Simulation summary

optB88-vdW//rev-vdW-DF2 gives the decomposition of SiH2Cl2* to SiHCl2* + H* over silicon-terminated tetragonal WSi2(112) with preadsorbed bromine (6.4 atoms/nm²) (A = 1.24 nm²) (remark: the same calculation in rev-vdW-DF2 missed its lab check on clean surfaces' barriers; the layer has a lower arrangement that the search missed; the barrier may be too high, as the path starts above the reactants' lowest state; the surface itself rearranges; the layer rearranges into a higher form than its reference, and a lower one may exist) an energy of the transition state relative to the gas-phase reactant of 1.18 eV.
PBEsol predicts that vacancy-compensated Ga-doped Pca2₁ ZrO2, Ga on 6.25% of cation sites and vacancies on 1.56% of O sites (Zr30Ga2O63 SQS (one configuration), (001) film strained biaxially by 0%, collective polarization reversal, anions crossing the cation planes, Pbcm-mediated) (remark: the same calculation in r2SCAN+rVV10 missed its lab check; real films switch at far lower fields) has an intrinsic coercive field from the path's steepest slope (forward) of 15.1 MV/cm and an intrinsic coercive field from the path's steepest slope (backward) of 13.0 MV/cm.
PBEsol + harmonic transition-state theory on rescaled r²SCAN geometries and vibrations predicts that migration of the N interstitial in cubic gold (Au) [Fm-3m, No. 225] (remark: the same calculation in r2SCAN missed its lab check on diffusivities) has a log10 of the diffusivity in m²/s (100 °C) of -15.8, a log10 of the diffusivity in m²/s (400 °C) of -11.5, a log10 of the diffusivity in m²/s (800 °C) of -9.5, an activation energy of diffusion (Arrhenius slope at 400 °C) of 0.71 eV and a log10 of the diffusion prefactor D0 in m²/s (400 °C) of -6.2.
HISS gives B on Ge's site next to a vacancy of Ge in diamond-cubic Ge [Fd-3m] (net spin 1 μB at charge 0 and 0 μB at charge -1) (remark: the spin is unsure; the pair isn't bound at some charges; this method missed its lab check) a transition level above valence band (0/-1) of 0.38 eV and a transition level below conduction band (0/-1) of 0.68 eV.
PBE0-D3(BJ)/SMD//B3LYP-D4 gives the aqueous oxidation of the Si-Si bond of SiH(OH)-SiH2 in the ring SiH(OH)(SiH2)3 (a cluster model of amorphous silicon) by H2O2 (3 extra explicit H2O, [etchant] = 1 M, multistep oxidation pathway) (remark: this method missed its lab check) a Gibbs energy of the reactant complex relative to the separated reactants (25 °C) of 21.8 kJ/mol, a Gibbs energy of the intermediate relative to the separated reactants (adduct, 25 °C) of 56.7 kJ/mol, a Gibbs energy of the second transition state relative to the separated reactants (Si-O forms, Si-Si breaks, O-O breaks and 4 H transfers, 25 °C) of 65.7 kJ/mol and a Gibbs energy of the product complex relative to the separated reactants (25 °C) of -516.4 kJ/mol.
r2SCAN predicts that an O atom (bonded to 1 In, 1 Ga and 2 Zn; 2.81 Å from the defect) at an O vacancy (charge +2; the missing O was bonded to 1 Ga and 2 Zn; nearest metals Zn at 2.2 Å, Ga at 2.7 Å, Zn at 2.8 Å, Zn at 3.0 Å and Ga at 3.5 Å) in melt-quenched amorphous InGaZnO4 (quench rate 3 K/ps) (remark: such values missed their lab check; a learned potential made the glass; includes a lasting rearrangement of the glass) has a quadrupole coupling C_Q of ¹⁷O of 4.15 MHz and a field-gradient asymmetry η of 0.56.
optB88-vdW on rev-vdW-DF2 geometries gives an ordered monolayer of the thiol C11H25NS (R-SH → RS* + ½ H2, R = 11-aminoundecyl) on bare Rh(111) (5.36 molecules per nm², 1 per cell) (remark: not checked against measurements; noisy by about 0.05 eV) a work function of the uncoated surface of 5.47 eV.
r2SCAN predicts that orthorhombic antipolar HfO2 (space group No. 61, Pbca) containing silicon on 6.25% and titanium on 6.25% of its cation sites (stress-free, Hf28Si2Ti2O64 SQS supercell, one configuration) (remark: not checked against measurements) has a computed band gap (counting any defect levels) of 3.17 eV.